First-principles data

O vacancy near the interface of HfO2/SiO2 on Si(001) (model 2), in amorphous HfO₂, 3.7 Å away from interface 3, which is the second interface between SiO₂ and HfO₂, with 3 bonds to Hf by DFT-HSE06 (remark: one site in one model; one charge is only metastable; a lower structure may be missing; this method missed its lab check) -> Fermi energy relative to the Si VBM at which charge states +2 and 0 are equally stable 1.15 eV, Ec − E(+2/0), Si -0.03 eV, defect level (+2/0) above EV of a-HfO₂ 4.17 eV, (+2/0) charge transition level below the CBM of amorphous HfO₂ 1.38 eV, defect level (+2/0) above EV of a-SiO₂ 4.74 eV, (+2/0) charge transition level below the CBM of amorphous SiO₂ 2.73 eV
regular Si-Si bond with added Cl near the interface of nitrided SiO₂ on Si(001), d_int = 1.2 Å (in Si, from interface #1) by TASK (remark: one site in one model; a metastable level in HSE06; the defect moves or rebonds away from this site; the same calculation in HSE06 missed its lab check) -> Fermi energy relative to the Si VBM at which charge states +1 and 0 are equally stable 0.25 eV
Si₃N₄/Si(111) interface with a nearby nitrogen vacancy, layer: amorphous Si₃N₄, distance from interface 1: 3.2 Å, bonded atoms: 3 Si by HISS (remark: one site in one model; the same calculation in HSE06 missed its lab check) -> Fermi energy relative to the Si VBM at which charge states +1 and 0 are equally stable 0.41 eV, Fermi energy relative to the Si VBM at which charge states 0 and -1 are equally stable 1.16 eV